First-principles data

With LDA, we obtain for Ir₂Rh [I4₁/amd] an electronic DOS in a window of about ±0.4 eV centered on the Fermi energy of 1.079 states/eV per atom.
Calculations on a neutral vacancy on the Sr sublattice in ordered Sr₀.₅Ca₀.₅Ga₂ [F4̄3m] (48-atom cell, chemical potentials of the pure elements) with optB88-vdW (remark: doubtful: it includes the strain energy of another functional's geometry) yield a formation energy E_f of 1.4 eV.
Calculations on a Ge-on-Al substitution in Ag₅Al [Pmmn] (sublattice concentration 1/4) with LDA yield an electronic DOS in a window of about ±0.4 eV centered on the Fermi energy of 0.292 states/eV per atom.
With r2SCAN, we obtain for a Br-on-S substitution in CuBSSe [I2₁2₁2₁] (sublattice concentration 1/8) (remark: doubtful: the result may have an error that comes from the set-up or the analysis) an average nearest-neighbor distance at the 2-coordinate dopant site of 2.291 Å.
With r²SCAN+D3(BJ)-ATM, we obtain for a F-on-N substitution in pyrite platinum pernitride (sublattice concentration 1/16) (remark: doubtful: the moment doesn't fit the electron count, so bands are partly filled on this k-mesh) a net magnetic moment of the simulation cell (spin only) of 1.125 Bohr magnetons and a maximum local spin moment of 0.718 Bohr magnetons.
Calculations on Te substituting for As (site 7 of 8) in In2GaBAs4 [Pm] (1 in 16) with r2SCAN yield an a of 7.050 Å, a lattice parameter b of 4.044 Å, a lattice parameter c of 13.38 Å, an average nearest-neighbor distance at the 4-coordinate dopant site of 2.809 Å and a volumetric strain based on volume per atom of 2.289 %.
Calculations on Ti₂Ru₃Sb₂ [R3m] with HSE06 yield a calculated maximum bandgap in the neighbourhood of the Fermi energy of 1.111 eV and a calculated highest occupied to lowest unoccupied eigenvalue gap of 1.111 eV.
With OFR2, we obtain for the (110) face of silver chloride [P4₂/mnm] (22.5 Å thick film) (remark: doubtful: the cells may differ in a second way, such as a distortion that only some of them made, so their differences needn't come from the stated change) a conduction band minimum below the vacuum level of 4.7 eV. In experiments on AgCl (Fm-3m), the electron affinity is 3 eV.
With HSE06, we obtain for the (11-20) surface of ZnAlSbTe [R3m] (4.3 Å film) an average distance from each atom to its closest neighbor of 2.603 Å, a slab thickness between the outermost nuclei of 2.825 Å and a shortest interatomic contact of 2.591 Å.
Calculations on the (101̄0) face of Mn₅Ir [P6̄2m] (11.3 Å thick film) with HISS (remark: doubtful: it includes the strain energy of another functional's geometry) yield a surface formation energy of 2.2 J/m².
With MGGAC, we obtain for the (110) face of AuAgSb [F4̄3m] (18.2 Å thick film) a work function of 5.0 eV.
With PBEsol, we obtain for Li substituting for Zn (4-fold site) in Ba2MgZn3Si4 [P-4m2] (1 in 12) a substitution energy of 0.2 eV.